Computed values

r2SCAN+rVV10 gives P-3m1 MgCl2(0001) on Fm-3m Li2O(111) a work of separation W$_{sep}$ of 0.196 J/m^2, a minimum interfacial distance of 2.80 Å and an interface dipole potential of -0.170 eV.